Simulation summary

Co₃Pt₂NiSi₃ in #156 | GGA-PBEsol | density of states within about 0.2 eV of the Fermi level: 0.635 states/eV per atom | shear modulus (Hill average): 75.48 GPa | Young's modulus (Hill average): 202.5 GPa | elastic constant C11: 308.4 GPa | elastic constant C12: 156.3 GPa | elastic constant C13: 173.9 GPa